## Pd9Bi2Te (space group #123)
DFT-r2SCAN results
average partial charge on palladium by Bader partitioning: -0.17 e
average partial charge on bismuth by Bader partitioning: 0.68 e
average partial charge on tellurium by Bader partitioning: 0.20 e

## CaLa4Mg2 (space group R-3m)
DFT-r2SCAN results
average partial charge on calcium by Bader partitioning: 1.22 e
average partial charge on lanthanum by Bader partitioning: 0.19 e
average partial charge on magnesium by Bader partitioning: -0.99 e

## Al2Ge2O7 (space group #14)
DFT-r2SCAN results
average partial charge on aluminum by Bader partitioning: 2.59 e
average partial charge on germanium by Bader partitioning: 2.56 e
average partial charge on oxygen by Bader partitioning: -1.47 e

## Li2RuO4 (space group #91)
DFT-r2SCAN results
average partial charge on lithium by Bader partitioning: 0.90 e
average partial charge on ruthenium by Bader partitioning: 2.23 e
average partial charge on oxygen by Bader partitioning: -1.01 e

## Sc11Pd4Ga9 (space group #65)
DFT-r2SCAN results
average partial charge on scandium by Bader partitioning: 1.47 e
average partial charge on palladium by Bader partitioning: -1.55 e
average partial charge on gallium by Bader partitioning: -1.10 e

## Sc11Pd4Zn9 (space group Cmmm)
DFT-r2SCAN results
average partial charge on scandium by Bader partitioning: 1.50 e
average partial charge on palladium by Bader partitioning: -1.58 e
average partial charge on zinc by Bader partitioning: -1.13 e

## PrB6 (space group #221)
DFT-r2SCAN results
average partial charge on praseodymium by Bader partitioning: 1.83 e
average partial charge on boron by Bader partitioning: -0.30 e

## Zr3Cu2 (space group I4/mmm)
DFT-r2SCAN results
average partial charge on zirconium by Bader partitioning: 0.50 e
average partial charge on copper by Bader partitioning: -0.75 e

## BaCeInBr6 (space group #163)
r2SCAN+U results
average partial charge on barium by Bader partitioning: 1.58 e
average partial charge on cerium by Bader partitioning: 1.99 e
average partial charge on indium by Bader partitioning: 0.79 e
average partial charge on bromine by Bader partitioning: -0.73 e

## Sr6P3O2 (space group I4/mmm)
r2SCAN+rVV10 results
average partial charge on strontium by Bader partitioning: 1.45 e
average partial charge on phosphorus by Bader partitioning: -1.88 e
average partial charge on oxygen by Bader partitioning: -1.51 e

## Am2Nb2O7 (space group Cmc21)
DFT-r2SCAN results
average partial charge on americium by Bader partitioning: 1.84 e
average partial charge on niobium by Bader partitioning: 2.71 e
average partial charge on oxygen by Bader partitioning: -1.30 e

## C12H13Br2N3Pd (space group #2)
r2SCAN+rVV10 results
average partial charge on nitrogen by Bader partitioning: -1.33 e
average partial charge on hydrogen by Bader partitioning: 0.08 e
average partial charge on palladium by Bader partitioning: 0.59 e
average partial charge on carbon by Bader partitioning: 0.28 e
average partial charge on bromine by Bader partitioning: -0.52 e

## ScCrAsO6 (space group P42nm)
r2SCAN+U results
average partial charge on scandium by Bader partitioning: 2.14 e
average partial charge on chromium by Bader partitioning: 2.10 e
average partial charge on arsenic by Bader partitioning: 2.90 e
average partial charge on oxygen by Bader partitioning: -1.19 e

## Mg4TaPt5 (space group #123)
DFT-r2SCAN results
average partial charge on magnesium by Bader partitioning: 1.62 e
average partial charge on tantalum by Bader partitioning: 1.34 e
average partial charge on platinum by Bader partitioning: -1.56 e

## C14H15N5O4 (space group P-1)
r2SCAN+rVV10 results
average partial charge on carbon by Bader partitioning: 0.41 e
average partial charge on hydrogen by Bader partitioning: 0.11 e
average partial charge on oxygen by Bader partitioning: -0.86 e
average partial charge on nitrogen by Bader partitioning: -0.79 e

## Tl(H2S)(SH) (space group #2)
r2SCAN+rVV10 results
average partial charge on thallium by Bader partitioning: 0.61 e
average partial charge on hydrogen by Bader partitioning: 0.03 e
average partial charge on sulfur by Bader partitioning: -0.34 e

## K2TlSeS (space group #11)
r2SCAN+rVV10 results
average partial charge on potassium by Bader partitioning: 0.81 e
average partial charge on thallium by Bader partitioning: 0.48 e
average partial charge on selenium by Bader partitioning: -0.88 e
average partial charge on sulfur by Bader partitioning: -1.22 e

## BiMnSe2Cl (space group #12)
r2SCAN+rVV10 results
average partial charge on bismuth by Bader partitioning: 1.19 e
average partial charge on manganese by Bader partitioning: 1.27 e
average partial charge on selenium by Bader partitioning: -0.85 e
average partial charge on chlorine by Bader partitioning: -0.75 e

## Ca3Mg2Ag4 (space group C2/m)
DFT-r2SCAN results
average partial charge on calcium by Bader partitioning: 1.36 e
average partial charge on magnesium by Bader partitioning: 1.20 e
average partial charge on silver by Bader partitioning: -1.62 e

## Ra2YIrO6 (space group #225)
DFT-r2SCAN results
average partial charge on radium by Bader partitioning: 1.61 e
average partial charge on yttrium by Bader partitioning: 2.18 e
average partial charge on iridium by Bader partitioning: 2.02 e
average partial charge on oxygen by Bader partitioning: -1.24 e

## CrTi5N6 (space group C2/m)
DFT-r2SCAN results
average partial charge on chromium by Bader partitioning: 1.55 e
average partial charge on titanium by Bader partitioning: 1.84 e
average partial charge on nitrogen by Bader partitioning: -1.80 e

## K2Na2LiReO6 (space group #12)
DFT-r2SCAN results
average partial charge on potassium by Bader partitioning: 0.82 e
average partial charge on sodium by Bader partitioning: 0.88 e
average partial charge on lithium by Bader partitioning: 0.91 e
average partial charge on rhenium by Bader partitioning: 3.11 e
average partial charge on oxygen by Bader partitioning: -1.24 e

## Sr3PoO6 (space group #14)
DFT-r2SCAN results
average partial charge on strontium by Bader partitioning: 1.62 e
average partial charge on polonium by Bader partitioning: 2.98 e
average partial charge on oxygen by Bader partitioning: -1.31 e

## Y4Al5Si2 (space group P2/m)
DFT-r2SCAN results
average partial charge on yttrium by Bader partitioning: 1.51 e
average partial charge on aluminum by Bader partitioning: -0.43 e
average partial charge on silicon by Bader partitioning: -1.94 e